| crystal | symmetry | case | functional | remark | principal ²⁹Si hyperfine value (smallest in size) [MHz] | principal ²⁹Si hyperfine value (middle in size) [MHz] | principal ²⁹Si hyperfine value (largest in size) [MHz] |
|---|---|---|---|---|---|---|---|
| diamond cubic Si | Fd-3m | interstitial Ta, charge +1, spin 1, about C3v symmetry, nucleus: Si with 4 Si at 2.35 to 2.36 Å, 4.52 Å from the atom with the most spin, mean of 3 alike | HSE06 | the ground state is unsure; sensitive to the k-mesh; the isotropic part lacks core polarization | 4.33 | 4.52 | 5.32 |
| α-quartz SiO₂ | - | O self-interstitial paired with the O self-interstitial (Oᵢ–Oᵢ), charge -1, spin 1/2, about C1 symmetry, nucleus: Si with 4 O at 1.59 to 1.63 Å, 3.21 Å from the atom with the most spin | HSE06 | the isotropic part lacks core polarization | 0.47 | 0.53 | -1.08 |
| beta-Si₃N₄ | - | Au atom occupying a Si lattice site (Au(Si)), charge 0, spin 1/2, about C1 symmetry, nucleus: Si with 4 N at 1.69 to 1.74 Å, 1.69 Å from the atom with the most spin, the higher in isotropic coupling's size of 2 such | HSE06 | the ground state is unsure; the isotropic part lacks core polarization | 9.66 | 14.2 | 14.4 |
| 4H-SiC | P6₃mc | Cu atom occupying a Si lattice site (Cu(Si)), 4H polytype, charge -1, spin 1, on the hexagonal site of Si, about C3v symmetry, nucleus: Si with 4 C at 1.84 to 1.90 Å, 3.14 Å from the atom with the most spin, mean of 3 alike | HSE06 | not fully relaxed; the isotropic part lacks core polarization | 8.92 | 9.26 | 9.75 |